formula & space group & case & method & remark & result \\
\hline
cubic SrLaCoH₆ & F4̄3m & neutral native La interstitial (Laᵢ), 36-atom cell & r2SCAN+SOC & doubtful & net magnetic moment of the simulation cell (spin only) 10.79 μB \\
tetragonal RuRh₂ & I4/mmm & neutral missing Ru atom (VRu), 27-atom cell & DFT-r2SCAN & - & avg. 1NN radial relaxation around the defect (+ outward, − inward) -0.015 Å; maximum host-atom displacement 0.045 Å \\
GdTl9Te6 & I4/m & Zn substituting for Tl (9-fold site), 1 in 18 & HSE06+SOC & - & computed largest gap near EF 0.248 eV \\
tetragonal Pu₂Pt₂In(100) surface & P4/mbm & 7.6 Å film & DFT-r2SCAN & not the ground state & average DOS within approximately ±0.2 eV of the Fermi level 1.157 states/eV per atom; spin polarization near the Fermi level 58.80 %; highest spin moment of any atom 5.402 μB \\